{"compound": "red ZnP2", "method": "r2SCANh", "ion-clamped dielectric constant": 8.41, "lowest zone-center optical phonon frequency [cm⁻¹]": 60, "highest Γ-point phonon frequency including LO–TO splitting [cm⁻¹]": 491}
{"compound": "CuZnGa3As4 (copper zinc gallium arsenide)", "space_group": "P-4m2, no. 115", "system": "temperature: 300", "method": "Boltzmann equation in PET-MAD, on a structure that the potential relaxed and DFT didn't", "mean relative phonon linewidth at room temperature (BTE, machine-learning potential) [%]": 9.60}
{"compound": "mcconnellite (CrCuO2)", "system": "start: r²SCAN", "method": "G₀W₀@r2SCAN", "G₀W₀(r²SCAN) bandgap [eV]": 2.67, "spin-conserving Eg^dir (G0W0/r²SCAN) [eV]": 2.92, "energy separation between spin-up and spin-down conduction band edges from one-shot GW on r2SCAN [eV]": 0.00, "valence band edge spin splitting (G0W0 on r2SCAN) [eV]": 0.00, "lab value": "band gap = 3.2 eV"}
{"compound": "Be2Ge3O8", "space_group": "Pmn2_1, no. 31", "system": "temperature: 300", "method": "hybrid DFT (HSE06)", "κL along the highest-κL direction (BTE, HSE06, 300 K) [W/(m·K)]": 47.93, "average lattice thermal conductivity without isotope scattering at room temperature from the Boltzmann transport equation using HSE06 [W/(m·K)]": 31.69, "τ_4ph⁻¹/τ_tot⁻¹ for heat-carrying phonons at room temperature (HSE06, Boltzmann equation) [%]": 2.0, "Λ at κ_cum/κL = 0.5 (HSE06 phonon BTE, 300 K) [nm]": 73.8, "lattice contribution to the a-axis thermal conductivity at room temperature (HSE06 + BTE) [W/(m·K)]": 47.93, "κph,b (300 K, HSE06 BTE) [W/(m·K)]": 15.50}
{"compound": "Fe4RuSi5 (iron ruthenium silicide)", "space_group": "Pmma, no. 51", "method": "DFT (PBEsol)", "shear elastic modulus [GPa]": 125, "Young modulus [GPa]": 323}
{"compound": "c-Hf3N4", "system": "carriers: electrons", "method": "a thermal average over PBEsol's bands (fitted to HSE06's, with spin-orbit coupling)", "electron conductivity effective mass (HSE06) [m₀]": 0.420}
{"compound": "ScInN2 (scandium indium nitride)", "space_group": "P-6m2, no. 187", "method": "DFT (r2SCAN)", "net magnetization [μB per atom]": 0.0}
{"compound": "zinc-blende SnSi", "system": "carriers: electrons", "method": "a model fitted to full electron-phonon transport (PBEsol, on bands fitted to HSE06's, with spin-orbit coupling)", "remark": "not converged", "maximum n-type power factor (direction-averaged, from a model fitted to full matrix elements) [μW/(cm K²)]": 82}